[r²SCAN+rVV10] free-standing ZrO2 slab (parent phase: monoclinic P21/c, orientation: (011), cation layers: 8), at -3% biaxial strain, bare (remark: not checked against measurements): mean QTAIM charge of the cations in cation plane 1 from the surface (top and bottom averaged) = 2.58 e, mean QTAIM charge of the cations in cation plane 2 from the surface (top and bottom averaged) = 2.63 e, mean QTAIM charge of the cations in cation plane 3 from the surface (top and bottom averaged) = 2.67 e, mean QTAIM charge of the cations in cation plane 4 from the surface (top and bottom averaged) = 2.66 e